We ran DFT-HSE06 on a (010)-oriented surface of orthorhombic In₂Te₂S (Imm2) (InTe-terminated, with S beneath, from the bulk band edges) and found that its electron affinity is 4.47 eV.
When a (001)-oriented surface of tetragonal Ba₂TbNbO₆ (I4/m) (TbNbO₄-terminated, with O beneath, from the bulk band edges) is calculated with DFT-HSE06 (remark: 4f levels left out), the electron affinity is 1.59 eV.
When the (110) surface of Mg3ZnSe4 (P-43m) (ending in MgZnSe2 over Mg2Se2, from the bulk band edges) is calculated with r²SCAN+rVV10, the electron affinity is 3.79 eV.
Experimentally, PbTe (cubic, Fm-3m) has an electron affinity of 4.6 eV (298 K). We ran DFT-HSE06 on a (210)-oriented surface of rock-salt lead monotelluride (terminated by half a plane of PbTe, with PbTe beneath, from the bulk band edges) and found that its electron affinity is 3.71 eV.